{"compound": "gaseous IrCp(CO)(CNMe)⁺", "system": "doublet, cation of: carbonyl(cyclopentadienyl)(methyl isocyanide)iridium", "method": "ωB97X-D3(BJ)", "distance from the Ir centre to the nearest ligand C atom [Å]": 1.911, "max. central atom-ligand distance d(Ir-C) [Å]": 2.249, "C–Ir–C angle [deg]": 94, "∠(C–Ir–Cp)_min [deg]": 131, "C-Ir-Cp angle (max.) [deg]": 132}
{"compound": "gaseous IrCp(CO)(PF3)⁻", "system": "doublet, anion of: carbonyl(cyclopentadienyl)(trifluorophosphine)iridium", "method": "ωB97X-D3(BJ)", "distance from the Ir centre to the nearest ligand C atom [Å]": 1.848, "max. central atom-ligand distance d(Ir-C) [Å]": 2.755, "internuclear separation R(Ir–P) [Å]": 2.092, "C–Ir–Cp bond angle [deg]": 128, "angle between the Ir–C and Ir–P bonds [deg]": 98, "Cp–Ir–P bond angle [deg]": 134}
{"compound": "gaseous Ir(CO)3", "method": "PBE0-D3(BJ)", "shortest Ir-C bond in the coordination sphere of the central atom [Å]": 1.842, "d_max(Ir-C), center to ligand [Å]": 1.917, "IAO atomic charge at the Ir centre [e]": 0.28, "q_Bader(Ir), central atom [e]": 0.41}
{"compound": "gaseous IrCp(OH2)", "system": "name: aqua(cyclopentadienyl)iridium", "method": "ωB97X-D3(BJ)", "remark": "a ground state's spin is unsure", "distance from the Ir centre to the nearest ligand C atom [Å]": 2.143, "max. central atom-ligand distance d(Ir-C) [Å]": 2.320, "internuclear separation R(Ir–O) [Å]": 2.191, "Cp–Ir–O bond angle [deg]": 146}